Calculated properties

[G0W0 with spin-orbit coupling] HfGeSe₃ (R-3): calculated electronic band gap = 1.09 eV
[HSE] Sc₄Ra₃O₉ (R-3m): calculated electronic band gap = 5.12 eV
[HSE] Au₃AsS₄ (Pmn2₁): calculated electronic band gap = 2.19 eV
[r²SCAN] Bi₂TcSc₆ (P-62m): calculated electronic band gap = 0.00 eV
[HSE] Be₂ZnTe₃ (Cc): calculated electronic band gap = 2.75 eV
[r²SCAN+rVV10] PdMgLaSi₂ (P4/nmm): calculated electronic band gap = 0.00 eV
[r²SCAN] Co₆MgGe₆ (P6/mmm): calculated electronic band gap = 0.00 eV
[r²SCAN] Sc2Os5B4 (Pbam): calculated electronic band gap = 0.00 eV
[r²SCAN] monoclinic perovskite ScBiO₃: calculated electronic band gap = 3.20 eV
[HSE] TaTe2Cl6 (P-1): calculated electronic band gap = 1.26 eV
[r²SCAN] In₄NiCa (Cmcm): calculated electronic band gap = 0.00 eV
[HSE] ErSiH (Cmcm) (remark: 4f levels left out): calculated electronic band gap = 0.00 eV